Computed values

Compound & Space group & System & Theory & Remark & Result \\
\hline
IrMoO5 & Amm2 & at 2 GPa & SevenNet-0 (machine-learned potential) & - & cell volume per atom 13.6 Å3/atom \\
tetragonal YbFCl & P4/nmm & P = 6 GPa & DFT (r2SCAN) & - & directionally averaged hole effective mass (harmonic mean) 1.099 m₀; median of the optical transition energies 11.53 eV \\
trigonal VCrGaC & P-3m1 & - & DFT-PBEsol & - & electronic density of states near the Fermi level (within about 0.4 eV) 0.699 states/eV per atom; energy per atom referenced to the P63mc atomic arrangement -2.092 meV atom⁻¹ \\
cubic Zr$_4$Ir$_3$RhPt$_4$Zn$_4$ & P-43m & - & MACE-MPA-0 (machine-learned potential) & - & cell volume per atom 16.3 Å3/atom \\
tetragonal MgHg$_7$Te$_8$ & I-42m & constrained to the MgCd$_7$Te$_8$ lattice & DFT (r2SCAN) & doubtful: the gap is so narrow that the bands may be crossed or inverted & computed direct gap E$_g$,dir 0.053 eV \\
orthorhombic Pd$_5$In$_2$ & Cccm & - & DFT-PBEsol & without LO-TO splitting & highest Γ-point phonon frequency 219 cm-1 \\
cubic quicklime & Pm-3m & P = 2 GPa & SCAN+rVV10 & - & directionally averaged hole effective mass (harmonic mean) 0.726 m₀ \\
tetragonal PbPtN & P4$_2$/mmc & - & SevenNet-l3i5 (machine-learned potential) & without LO-TO splitting & highest Γ-point phonon frequency 838 cm-1 \\
MgAg2TiSe4 & I-4 & - & hybrid DFT (HSE06) & - & heat of formation -0.85 eV per atom \\
hexagonal SbSeCl & P6$_3$mc & - & DSH & - & computed direct gap E$_g$,dir 1.747 eV \\
orthorhombic FePd$_6$Ni$_2$ & Fmmm & (001) biaxial strain, ε$_∥$ = +2.4%, ε$_⊥$ = 0 & EAM (force field) & - & strain energy 17.34 meV atom⁻¹; mean biaxial stress (tension positive) 7.997 GPa \\
trigonal Mg$_3$Zn$_3$S$_2$Se$_4$ & P3m1 & P = 2 GPa & WC & - & computed electronic band gap 1.98 eV \\
rhombohedral HgAsP & R3m & - & hybrid DFT (HSE06) & doubtful: it relaxed to a cell whose proportions differ from the given one's by over 8%; without LO-TO splitting & highest Γ-point phonon frequency 433 cm-1 \\
trigonal Co$_3$Pt$_2$ & P-3m1 & - & DFT-PBEsol & - & electronic density of states near the Fermi level (within about 0.2 eV) 0.958 states/eV per atom; DOS spin polarization near E$_F$ -37.61 %; largest atomic spin magnetic moment 1.819 Bohr magnetons; local orbital moment on the most magnetic species 0.090 Bohr magnetons \\
monoclinic lanthanum disilicate & P2$_1$ & - & SCAN+rVV10 & - & electron effective mass m* 1.25 m₀ \\
tetragonal Ag$_2$CuPS$_4$ & I-42m & - & MACE-MPA-0 (machine-learned potential) & - & cell volume per atom 20.5 Å3/atom \\
monoclinic C$_{10}$H$_{10}$Cl$_4$N$_2$Zn & P2$_1$/c & - & DFT (LDA) & - & computed electronic band gap 2.07 eV \\
tetragonal Zr$_2$RuGe$_2$ & P4/mbm & - & hybrid DFT (HSE06) & - & electronic density of states near the Fermi level (within about 0.2 eV) 0.234 states/eV per atom \\
tetragonal YCrGa$_5$ & P4/mmm & ferromagnetic (110) sheets with alternating magnetization & DFT-PBEsol & - & electronic density of states near the Fermi level (within about 0.4 eV) 0.635 states/eV per atom; largest atomic spin magnetic moment 1.715 Bohr magnetons; energy relative to the FM-initialized state 217.2 meV per Cr atom \\
tetragonal MnPdN$_2$ & I-42d & -2.4% [100] uniaxial strain & WC & - & electronic density of states near the Fermi level (within about 0.2 eV) 0.751 states/eV per atom \\
La4PTe2S & P2/m & - & DFT-PBEsol & - & electronic density of states near the Fermi level (within about 0.2 eV) 0.447 states/eV per atom; G$_{Hill}$ 37.23 GPa; isotropic Young's modulus in the Voigt–Reuss–Hill (VRH) scheme 95.03 GPa; isotropic Poisson ratio (VRH) 0.276; longitudinal wave speed c$_L$ in a polycrystal 4.383 km s⁻¹; transverse elastic wave velocity in the polycrystal 2.436 km s⁻¹ \\
U3Si2C2 & I4/mmm & - & DFT-PBEsol & - & net magnetic moment μ 0.56 μB per atom \\
Ta2Co3Al3 & P4mm & - & GAM & - & heat of formation -0.14 eV per atom \\
monoclinic BaSrMgLaTe$_4$ & P2/m & - & hybrid DFT (HSE06) & - & computed electronic band gap 0.00 eV \\